DFT results

According to r2SCAN molecular dynamics, the recoil ejection of HfF from the surface of reconstructed bare m-HfO2 (001), with O swapped for 2 F at 2.8 nm⁻² (single trajectory, E_recoil = 21.16 eV, HfF with its bridging ligands kicked collectively along the outward normal, 4 Hf–O + 1 Hf–F + 1 F–Hf bonds to the surface, Hf depth 1.21 Å below the top atom, cell area 1.06 nm², 0 K, leaving fragment = kicked atoms + ligands still attached − any lost) has a restoring force on the departing fragment at 115.41 fs of 2.35 eV/Å, a restoring force on the departing fragment at 140.88 fs of 2.60 eV/Å, a restoring force on the departing fragment at 175.97 fs of -1.27 eV/Å, a restoring force on the departing fragment at 207.69 fs of 0.89 eV/Å and a restoring force on the departing fragment at 242.48 fs of 1.25 eV/Å.
At the r2SCAN level, vacancy-mediated migration of palladium in cubic Al2Au (space group #225) (Al-site substitutional–vacancy pair, vacancy also on the Al site) shows a Bader charge on Pd in the most stable configuration of -0.94 e, a magnetic moment of the palladium atom in the minimum-energy configuration of 0 Bohr magnetons, a ground-state relaxation volume of -3.7 Å^3, a shortest Pd-Al distance in the lowest-energy state of 2.65 angstrom and a shortest Pd-Au distance in the lowest-energy state of 2.92 angstrom.
According to r2SCAN with HSE06 band edges, a potassium interstitial (K_i) in bromellite (BeO) (chemical potentials referenced to the elemental phases) (remark: a lower state may be missing; not checked against measurements) has a defect formation energy with E_F halfway between the VBM and CBM of 10.76 eV and a lowest-formation-energy charge state at midgap of 1 e.
At the RPBE//rev-vdW-DF2 level, SiH3N(CH3)2 adsorbed on Si-terminated MnP-type RhSi(011) (axes b < a < c) precovered with 12.6 Si per nm² (surface cell area 1.58 nm²) (remark: the same calculation in rev-vdW-DF2 missed its lab check on clean surfaces; an adsorbed state may be short-lived; it may split as it lands; the search may have missed a lower arrangement of the layer; it binds differently on the clean surface) shows an adsorption energy difference from the bare surface (positive if weaker) of 0.95 eV.
At the ωB97M-V/SMD//B3LYP-D4 level, the aqueous-phase attack of the HF2⁻ ion that cleaves the Si–N bond of Si(NH2)3-NH2 (a cluster representing silicon nitride) (1 M etchant, 2 more waters treated explicitly, associative channel, distinct from the lowest-lying path found) (remark: this method missed its lab check; ωB97M-V's Si-N barriers are far below those from measured etch rates) shows a Gibbs energy of activation at 25 °C taken as the largest increase from the reactants or any preceding minimum of 46.2 kJ/mol.
According to rev-vdW-DF2, OC(O)CHC(O)O* dissociation to OC(O)CHCO* + O* at the (111) surface of platinum has a stretched C-O bond length in the TS geometry (bond breaking) of 1.92 angstrom, an abs(ν_imag) at the TS, rigid slab of 259 cm-1, a net Bader charge on the adsorbate in the activated complex of -1.01 e and a ΔZPE‡ (forward) of -0.07 eV.
At the DD-r2SCAN level, Re on Mg's site in MgO (space group Fm-3m) (net spin 1 μB at charge +4 and 2 μB at charge +3) (remark: an unsure charge correction; the carrier changes its orbital on the way; from an extrapolated curve; such barriers missed their lab check, and real ones can be far lower) shows a classical thermal barrier for hole capture from the 1D configuration-coordinate model, starting charge state +3 of 0.01 eV.
According to r2SCAN, a Si vacancy with added 3 H near the interface of SiO2 on the polar faces of 4H-SiC (d = 0.7 Å into 4H-SiC, interface 1: SiO2/Si-face 4H-SiC(0001)) (remark: one site in one model; includes a wider rearrangement of the stack; its rebonding leaves an atom further out short of a bond; a broken-symmetry spin state; not checked against measurements) has an E_B (positive = exothermic binding) from 3 atomic H, same charge -1 on both sides of the reaction of 12.05 eV.
According to PBEsol, hexagonal Co (space group #194) (uniaxial deformation normal to the (11-20) planes, Poisson effect suppressed) (remark: past the first instability in PBEsol) has a dilatation at 12% applied strain in tension of 12.0 %, a dilatation at 15% applied strain in tension of 15.0 %, a dilatation at 18% applied strain in tension of 18.0 %, a dilatation at 21% applied strain in tension of 21.0 %, a dilatation at 24% applied strain in tension of 24.0 % and a dilatation at 27% applied strain in tension of 27.0 %.
At the PBE0-D3(BJ)/SMD//B3LYP-D4 with 12 explicit outer waters level, the aqueous half-reaction [Ce(C2H6O7P2)(H2O)7]²⁺ + e⁻ ⇌ [Ce(C2H6O7P2)(H2O)6]⁺ + H2O (ligand, in any protonation state: 1-hydroxyethane-1,1-diphosphonate) (remark: the method's mean absolute error on like measurements is 0.19 V) shows an E° vs SHE of 2.05 V.
According to HSE06 on r2SCAN+rVV10 geometries, layered perovskite Sr5Ti4O13 (Ruddlesden-Popper) with 1 Al and 1 Nb in place of Ti for every 2 formula units (lowest-energy config. found, stress σ = 0, s.g. C2) (remark: not checked against measurements) has a calculated band gap of 3.40 eV.
At the r2SCAN+rVV10 level, the band of the antisymmetric deformation of CH3 bonded to Si (6 modes per cell) at the reacting site after the step O-H* + SiMe3(NMe2) → O-SiMe3* + HNMe2 on silicon (111) surface terminated with one OH group per outermost atom (cell area 1.2 nm²) (remark: an idealized termination; the product may have lower forms) shows an intensity-weighted centroid of the harmonic frequencies of 1460 cm-1 and a harmonic frequency ω of the deuterated analog (D for H) of 1053 cm-1.
According to optB88-vdW//rev-vdW-DF2, the reaction Ru(Me-amd)2(CO)2* → Ru(Me-amd)2(CO)* + CO* on Ru(10-15) precovered with 5.9 NH per nm² (1.69 nm² cell, Me-amd: N,N'-dimethylacetamidinate) (remark: the same calculation in rev-vdW-DF2 missed its lab check on clean surfaces' barriers; the layer rearranges into a higher form than its reference, and a lower one may exist; the search may have missed a lower arrangement of the layer; any barrier to entering the layer is left out) has a saddle-point energy with respect to the gaseous reactant of -2.49 eV.
According to r2SCAN, the V_O–S complex in tetragonal IrO2 (space group #136) (sulfur with 3 Ir and 1 O in its coordination shell) has a nearest S–Ir separation of 2.08 angstrom, a nearest S–O separation of 2.53 angstrom and an off-center displacement of S from the vacancy at the nearest ideal O site of 0.06 angstrom.
At the r2SCAN level, vacancy-mediated migration of scandium in orthorhombic TiSi2 (space group #70) (substitutional on the Ti site, paired with a Ti vacancy, a < b < c setting, chemical potentials limited by the elemental phases or spontaneous vacancy formation, competing compounds neglected) (remark: this method missed its lab check; an upper bound; diffusion in real samples may be far faster) shows an activation energy of diffusion with equilibrium vacancies, Ti-rich of 7.99 eV and an activation energy of diffusion with equilibrium vacancies, Si-rich of 6.40 eV.
At the harmonic transition-state theory on rev-vdW-DF2 level, RhF6* → RhF5* + F* on Rh(111) precovered with 6.0 NH/nm² (surface cell area 1.01 nm²) (remark: this method missed its lab check on clean surfaces' barriers; the layer rearranges into a higher form than its reference, and a lower one may exist; any barrier to entering the layer is left out; may be too fast, as any rise to the separated fragments isn't counted) shows a common logarithm of the reaction probability per surface collision from the gas phase at 300 °C, layer blocking not included of 0.0.